First-principles data

Q: What does rev-vdW-DF2 give for atomic Cl on the stepped Ru(10-15) surface (1.0 Cl atoms per nm², energetically preferred site) (remark: this method missed its lab check on pure metals)?
A: The chemisorption energy of Cl relative to HCl(g) − ½ H2(g), negative if exothermic is -2.01 eV.

Q: What does r2SCAN+rVV10 on rescaled rev-vdW-DF2 geometries give for atomic P on the Ti(0001) surface (1.9 P atoms/nm², most stable site) (remark: the same calculation in rev-vdW-DF2 missed its lab check on pure metals; magnetic, but relaxed without spin)?
A: The energy of adsorption per phosphorus atom from PH3 gas with 3/2 H2 gas given off (negative for an exothermic process) is -2.52 eV.

Task: estimate the rev-vdW-DF2//r2SCAN+rVV10 result for the reaction InCH3(g) → InCH3* (adsorption of a growth species) on clean (11-20)-oriented InN surface (lateral cell area of 1.40 nm²) (remark: not checked against measurements).
Answer: adsorption energy E_ads (negative if bound) -2.07 eV

Task: estimate the rev-vdW-DF2 result for surface-bound atomic phosphorus on rhodium (100) (1.7 P atoms per nm², energetically preferred site) (remark: this method missed its lab check on pure metals).
Answer: energy of adsorption per phosphorus atom from PH3 gas with 3/2 H2 gas given off (negative for an exothermic process) -2.99 eV

Q: What does rev-vdW-DF2 on r2SCAN+rVV10 geometries give for one O2 molecule on free-standing graphene with a divacancy whose 4 rim atoms are replaced by N (remark: r2SCAN+rVV10 missed its lab check on the few such cases measured; the molecule can also react with the sheet)?
A: The adsorption energy at the physisorption minimum (negative for binding) is -0.144 eV.

Q: What does rev-vdW-DF2 give for the H adatom on the ferromagnetic Ni(100) surface (1.8 H atoms per nm², energetically preferred site) (remark: this method missed its lab check on pure metals)?
A: The adsorption energy per H atom with respect to H2 gas (negative when exothermic) is -0.49 eV.

Q: What does HSE06-D3(BJ) on r2SCAN+rVV10 geometries give for one Ne atom on free-standing graphene with a 16-atom hole (four rings, fused as in pyrene) whose 10 rim atoms are replaced by O (remark: r2SCAN+rVV10 missed its lab check on the few such cases measured)?
A: The adsorption energy at the physisorption minimum (negative for binding) is -0.030 eV.

Task: estimate the BEEF-vdW on rescaled rev-vdW-DF2 geometries result for surface-bound atomic boron on copper (110) (1.8 B atoms per nm², energetically preferred site) (remark: the same calculation in rev-vdW-DF2 missed its lab check on pure metals).
Answer: energy of adsorption per boron atom from BH3 gas with 3/2 H2 gas given off (negative for an exothermic process) 0.43 eV

Task: estimate the RPBE//r2SCAN+rVV10 result for the reaction GaCl(g) → GaCl* (adsorption of a growth species) on bare InP(111)A-(2×2) (lateral cell area of 1.80 nm²) (remark: not checked against measurements).
Answer: adsorption energy E_ads (negative if bound) -0.70 eV

Task: estimate the RPBE-D3(0) on r2SCAN+rVV10 geometries result for a single H2 molecule on a pristine free-standing 1H-MoS2 monolayer (remark: r2SCAN+rVV10 missed its lab check on the few such cases measured).
Answer: adsorption energy at the physisorption minimum (negative for binding) -0.057 eV

Task: estimate the rev-vdW-DF2 on r2SCAN+rVV10 geometries result for a single N2 molecule on suspended 1H-WS2 monolayer with two V_S, upper and lower face, at the nearest possible sites (remark: r2SCAN+rVV10 missed its lab check on the few such cases measured; the molecule can also react with the sheet).
Answer: adsorption energy at the physisorption minimum (negative for binding) -0.148 eV

Q: What does RPBE on rescaled rev-vdW-DF2 geometries give for B(ads) on the (Si,Ti)-terminated (210) face of TiSi (axes b < c < a, 1.0 B atoms/nm², most stable site) (remark: the same calculation in rev-vdW-DF2 missed its lab check on pure metals)?
A: The energy of adsorption per boron atom from BH3 gas with 3/2 H2 gas given off (negative for an exothermic process) is 0.72 eV.

Task: estimate the rev-vdW-DF2 on r2SCAN+rVV10 geometries result for one Ne atom on free-standing monolayer 1H-MoS2 with a vacancy of one Mo and three of its S neighbours (cut from the upper face) (remark: r2SCAN+rVV10 missed its lab check on the few such cases measured; the defect has reconstructed, with an atom moved to another site).
Answer: E_ads,phys (upper side, < 0 if bound) -0.049 eV and adsorption energy (in its physisorption well on the way out below, negative if bound) -0.051 eV

Task: estimate the BEEF-vdW on rescaled rev-vdW-DF2 geometries result for atomic N on the Al-terminated Al3Ti(110) surface (1.4 N atoms/nm², most stable site) (remark: the same calculation in rev-vdW-DF2 missed its lab check on pure metals).
Answer: energy of adsorption per nitrogen atom from NH3 gas with 3/2 H2 gas given off (negative for an exothermic process) -0.40 eV

Task: estimate the HSE06-D3(BJ)//r2SCAN+rVV10 result for the reaction InCH3(g) → InCH3* (adsorption of a growth species) on adsorbate-free GaP(110) (lateral cell size 1.25 nm²) (remark: not checked against measurements).
Answer: adsorption energy (negative if bound) -2.15 eV

Task: estimate the RPBE on rescaled rev-vdW-DF2 geometries result for atomic F on the N-terminated ε-TaN(10-11) surface (1.2 F atoms per nm², energetically preferred site) (remark: the same calculation in rev-vdW-DF2 missed its lab check on pure metals).
Answer: chemisorption energy of F relative to HF(g) − ½ H2(g), negative if exothermic -2.23 eV

Task: estimate the RPBE//r2SCAN+rVV10 result for the reaction GaCH3(g) → GaCH3* (adsorption of a growth species) on clean AlAs(001) c(4×4)β (lateral cell size 1.28 nm²) (remark: not checked against measurements; a bond of the slab itself opens).
Answer: adsorption energy (negative if bound) -1.18 eV

Task: estimate the RPBE on rescaled rev-vdW-DF2 geometries result for atomic Si on the Al-terminated γ-TiAl(110) surface (indices of the four-atom cell, 1.5 Si atoms/nm², most stable site) (remark: the same calculation in rev-vdW-DF2 missed its lab check on pure metals; metastable, as a structure with a displaced host atom lies lower).
Answer: energy of Si(s) → adsorbed Si, negative if exothermic 0.05 eV

Task: estimate the r2SCAN+rVV10 on rescaled rev-vdW-DF2 geometries result for surface-bound atomic carbon on tungsten (100) (1.2 C atoms per nm², energetically preferred site) (remark: the same calculation in rev-vdW-DF2 missed its lab check on pure metals).
Answer: C adatom binding energy (gas reference: CH4 − 2 H2, exothermic negative) -0.10 eV

Q: What does r2SCAN+rVV10 give for one Ne atom on free-standing monolayer h-BN with a 13-atom hole (the three rings about one B) whose 9 rim atoms each carry one H (remark: r2SCAN+rVV10 missed its lab check on the few such cases measured)?
A: The adsorption energy at the physisorption minimum (negative for binding) is -0.072 eV.

Q: What does rev-vdW-DF2 on r2SCAN+rVV10 geometries give for one Ne atom on a free-standing trigonal-prismatic (1H) MoSe2 monolayer with one upper-plane Se atom exchanged for O (remark: r2SCAN+rVV10 missed its lab check on the few such cases measured)?
A: The E_ads,phys (upper side, < 0 if bound) is -0.063 eV.

Task: estimate the BEEF-vdW on rescaled rev-vdW-DF2 geometries result for atomic S on the stepped Mo(321) surface (1.8 S atoms per nm², energetically preferred site) (remark: the same calculation in rev-vdW-DF2 missed its lab check on pure metals).
Answer: adsorption energy of S relative to H2S(g) − H2(g) (negative = exothermic) -2.74 eV

Task: estimate the rev-vdW-DF2//r2SCAN+rVV10 result for the reaction GaCH3(g) → GaCH3* (adsorption of a growth species) on clean (110)-oriented InSb surface (lateral cell area of 1.80 nm²) (remark: not checked against measurements).
Answer: adsorption energy E_ads (negative if bound) -1.34 eV

Q: What does r2SCAN+rVV10 on rescaled rev-vdW-DF2 geometries give for B* on Al-terminated NiAl(100) (1.5 B atoms per nm², energetically preferred site) (remark: the same calculation in rev-vdW-DF2 missed its lab check on pure metals; the clean slab may be magnetic)?
A: The energy of adsorption per boron atom from BH3 gas with 3/2 H2 gas given off (negative for an exothermic process) is -1.16 eV.